Crystal  Symmetry  Case  Functional  Remark  Surface energy [J m⁻²]  experiment
CoAuSi₄  No. 166  (112̄0) facet, thickness t = 3.9 Å  GGA-PBE  -  1.09  -
LiScS2  P-6m2  (11-20) surface, 13.0 Å film  GGA-PBEsol  -  0.42  -
SiO₂  No. 141  (100) facet, thickness t = 7.0 Å  PBE+D3  doubtful: it includes the strain energy of another functional's geometry  1.41  SiO2 (phase not stated): mean surface energy = 0.287 J/m²
B20-type MnGe  -  (001) facet, thickness t = 7.1 Å  GGA-PBE  -  1.32  -